Simulation summary

Calculations on the reaction Cl* + H* → HCl(g) (recombinative desorption) at two bonded surface atoms (In-Cl and N-H) on otherwise clean InN(11$\bar{2}$0) surface (1.40 nm² cell) with rev-vdW-DF2//r2SCAN+rVV10 (remark: not checked against measurements) yield a reaction energy with products at infinite separation of 2.41 eV.